DFT results

formula; symmetry; functional; remark; result
orthorhombic F3InOZn; Amm2; r²SCAN+rVV10; or more; "smallest vertical gap to the next band up among states near the conduction band edge 5.00 eV; splitting between the lowest and next conduction bands at the conduction band minimum 5.00 eV"
rhombohedral Be2Ni3O8 (beryllium nickel oxide); R-3m; r²SCAN+U+rVV10; -; "smallest vertical gap to the next band up among states near the conduction band edge 0.26 eV; smallest principal value of the conduction-band effective mass tensor 0.80 m0; electron effective mass in the heaviest direction 1.27 m0; abs(Ec↑ − Ec↓) 0.00 eV; splitting between the lowest and next conduction bands at the conduction band minimum 0.27 eV; smallest energy separation to the next band among states near the valence band maximum 0.00 eV"